{"formula": "substitutional F at the O site in a-InGaZnO with In:Ga:Zn = 3:1:1", "case": "on the oxygen site formerly bound to gallium at 1.86 Å, zinc at 2.06 Å and indium at 2.34 and 2.48 Å, Fermi energy at the conduction band edge, with respect to ½F2 and ½O2", "xc": "HISS", "remark": "a learned potential made the glass; not checked against measurements; one site in one model", "formation energy at charge +1 [eV]": -1.51, "formation energy at charge -1 [eV]": 0.40}
{"formula": "F-doped amorphous In-Ga-O (one F_O, In:Ga = 3:1)", "case": "O site with d(O–Ga) = 1.91 Å and d(O–In) = 2.20, 2.21, 2.33 Å in the defect-free cell, εF at CBM, μ = ½E(F2) and ½E(O2)", "xc": "DFT (r2SCAN)", "remark": "a learned potential made the glass; not checked against measurements; one site in one model; in a larger cell the conduction band may take its electrons", "formation energy at charge -1 [eV]": 0.93}
{"formula": "CCCHCHCCO adsorbed on Mo(111)", "xc": "optB88-vdW//rev-vdW-DF2", "remark": "the same calculation in rev-vdW-DF2 missed its lab check", "formation energy w.r.t. CH4(g) + H2O(g) + H2(g) [eV]": 4.65}
{"formula": "an interstitial O2 molecule in amorphous In-Ga-Zn oxide (In:Ga:Zn = 1:3:6)", "case": "at a site beside a void where it rests at charge 0 as a triplet O2 molecule, with O bonded to no metal, and O bonded to no metal, Fermi level at the conduction band minimum, against O2 gas", "xc": "HISS", "remark": "a learned potential made the glass; not checked against measurements, and a related check on crystals missed; without dispersion; one site in one model", "formation energy at charge 0 [eV]": 1.35, "formation energy at charge -1 [eV]": -0.17}